Simulation summary

[PET-OMat-S (machine-learned potential)] YAlN2 (C2): formation energy = -1.36 eV atom⁻¹
[r²SCAN] Cd₆S₅Te (P3m1, trigonal) (remark: doubtful: it includes the strain energy of another functional's geometry): formation energy = -0.73 eV atom⁻¹
[PET-MAD-S 1.6 (machine-learned potential)] ZrSeTe, two-dimensional structure: formation energy = -1.31 eV atom⁻¹
[SevenNet-l3i5+D3(BJ) (machine-learned potential)] CdHg₅S₆ (Pm, monoclinic): formation energy = -0.29 eV atom⁻¹
[PBEsol] Ti₂WCN₂ (Imm2, orthorhombic): formation energy = -1.16 eV atom⁻¹
[PBE] Dy5Co2Bi (I4/mcm): formation energy = -0.35 eV atom⁻¹
[LDA] CrGe₂Se₃ (Immm, orthorhombic) (remark: doubtful: it includes the strain energy of another functional's geometry): formation energy = -0.19 eV atom⁻¹
[r²SCAN] Sc₅Al₂As₇ (C2/m, monoclinic): formation energy = -1.16 eV atom⁻¹
[PBEsol] Hg₅SeTe₄ (Imm2, orthorhombic): formation energy = -0.15 eV atom⁻¹
[WC] Rb₂AuInBr₆ (Fm-3m, cubic): formation energy = -1.14 eV atom⁻¹
[RPBE] AgNbO₂S (Ima2, orthorhombic) (remark: doubtful: it includes the strain energy of another functional's geometry): formation energy = -1.32 eV atom⁻¹
[r2SCAN+SOC] AsInS₂Te (Imm2, orthorhombic) (remark: doubtful: it includes the strain energy of another functional's geometry): formation energy = -0.17 eV atom⁻¹